[r2SCAN+rVV10] Sr2OIBr in No. 12: mean Sr Bader volume = 19.6 Å³, mean O Bader volume = 19.2 Å³, mean I Bader volume = 53.6 Å³, mean Br Bader volume = 44.1 Å³
[DFT (r2SCAN)] Au2Al in No. 36: mean imaginary part of the interband dielectric function from 800 to 2500 nm = 61
[DFT (r2SCAN)] Ni2Pt7 in No. 162: net magnetic moment μ = 0.00 μB per atom
[DFT (r2SCAN)] Rb4MgF6 in R-3c: Rb 4p orbital occupancy per atom = 6.0, centroid of the occupied Rb 4p PDOS (E_VBM = 0) = -7.25 eV, F 2p orbital occupancy per atom = 5.8, centroid of the occupied F 2p PDOS (E_VBM = 0) = -0.64 eV
[r2SCAN+rVV10] SnTeS4 in P2/m: formation energy = -0.20 eV atom⁻¹
[DFT (r2SCAN)] Sr7La in Fm-3m: reflectivity (450 nm) = 61 %, reflectivity (550 nm) = 63 %, reflectivity (633 nm) = 60 %, reflectivity (650 nm) = 59 %
[DFT (r2SCAN)] CaMgAgGa2 in I-4m2: unscreened Drude plasma energy = 6.06 eV, unscreened plasma energy (minimum over polarisation directions) = 5.50 eV, lowest bulk plasmon energy = 12.18 eV, negative of the ratio of the real to the imaginary part of the permittivity at 633 nm = 0.27, solar absorptivity of the opaque material = 33 %, daylight transmission at 10 nm thickness = 31 %
[DFT (r2SCAN)] RuPt in No. 129: volume-specific absorption cross-section σ_abs/V of a small sphere in H₂O (400–700 nm) = 7.0 μm²/μm³, volume-specific absorption cross-section σ_abs/V of a small sphere in H₂O (700–1350 nm) = 1.6 μm²/μm³
[r2SCAN+U] Mn2VO4 in Cm: hull distance = 75 meV atom⁻¹, theoretical density = 4.75 g/cm^3
[DFT (r2SCAN)] Ca4Al in Ibam: formation energy = -0.06 eV atom⁻¹
[DFT (r2SCAN)] BaGd2O4 in Pnma: K/G = 2.03, speed of longitudinal sound waves = 5.05 km/s, transverse speed of sound = 2.75 km/s, mean acoustic wave velocity = 3.07 km/s, θD = 362 K, theoretical minimum κL = 0.92 W/(m K)
[r2SCAN+U] Ba3CoSn2O9 in P-3m1: net magnetic moment μ = 0.00 μB per atom